Simulation summary

Within HSE06 hybrid DFT, PbTi2O6 (space group P-31m) is found to have a formation enthalpy of -2.4 eV per atom.
Cd1 Ga4 Sb4 Se1 (space group #160) was studied in r2SCAN meta-GGA, where its formation enthalpy equals -0.3 eV per atom.